crystal & symmetry & functional & remark & orientationally averaged effective hole mass (harmonic average) [m₀] \\
\hline
InSiTe3 & R-3 & vdW-DF3-opt1 & doubtful & 0.386 \\
Zn$_2$Li$_2$Ca$_3$P$_4$ & #164 & r²SCAN+SOC & - & 0.310 \\